DFT results

formula & space group & system & method & ⟨d(N–C)⟩ over 3 C neighbors of the defect N [Å] \\
\hline
C & Fd-3m & N on C's site, charge -1, C3v symmetry & PBEsol at r2SCAN's lattice & 1.443 \\